Simulation summary

- amorphous multicomponent oxide with In, Ga and Zn cations in a mole ratio of 1:4:1, O atom (bonded to 1 In, 2 Ga and 1 Zn; 2.75 Å from the defect) at an O vacancy holding two H (charge +2; as one H on metal and a hydroxyl; the missing O was bonded to 3 Ga and 1 Zn; nearest metals Ga at 1.8 Å, Ga at 2.0 Å, Ga at 2.4 Å, Zn at 2.7 Å and Ga at 3.5 Å): HSE06 on r2SCAN geometries (remark: such values missed their lab check; a learned potential made the glass) quadrupole coupling C_Q of ¹⁷O -2.69 MHz
- amorphous In-Ga oxide (In:Ga = 1:5), O atom (bonded to 1 In and 2 Ga; 2.62 Å from the defect) at interstitial H (charge +1; as a hydroxyl; nearest metals Ga at 2.3 Å, Ga at 2.5 Å, Ga at 2.7 Å, In at 2.9 Å and In at 3.1 Å): HSE06 on r2SCAN geometries (remark: such values missed their lab check; a learned potential made the glass) quadrupole coupling C_Q of ¹⁷O 6.72 MHz
- amorphous Ga-Zn oxide (Ga:Zn = 2:1), O atom (bonded to 3 Ga; 2.53 Å from the defect) at interstitial H (charge -1; as a hydroxyl; nearest metals Ga at 2.4 Å, Ga at 2.4 Å, Ga at 2.7 Å, Zn at 2.8 Å and Ga at 3.1 Å): HSE06 on r2SCAN geometries (remark: such values missed their lab check; a learned potential made the glass; metals trap two of the electrons; includes a lasting rearrangement of the glass) quadrupole coupling C_Q of ¹⁷O 5.97 MHz
- amorphous InGaO_x (In/Ga = 2/1), O atom (bonded to 2 In and 1 Ga; 2.77 Å from the defect) at an O vacancy (charge +2; the missing O was bonded to 3 In and 1 Ga; nearest metals In at 2.4 Å, Ga at 2.5 Å, In at 2.5 Å, In at 2.6 Å and Ga at 3.3 Å): LAK on r2SCAN geometries (remark: such values missed their lab check; a learned potential made the glass; includes a lasting rearrangement of the glass) quadrupole coupling C_Q of ¹⁷O 3.70 MHz
- amorphous GaZnO_x (Ga/Zn = 1/1), O atom (bonded to 2 Ga and 1 Zn; to 3 Ga without the defect; 2.01 Å from the defect) at an O vacancy (charge +2; the missing O was bonded to 1 Ga and 3 Zn; nearest metals Ga at 2.1 Å, Zn at 2.7 Å, Zn at 2.8 Å, Zn at 2.9 Å and Ga at 3.2 Å): HSE06 on r2SCAN geometries (remark: such values missed their lab check; a learned potential made the glass; includes a lasting rearrangement of the glass) quadrupole coupling C_Q of ¹⁷O 6.09 MHz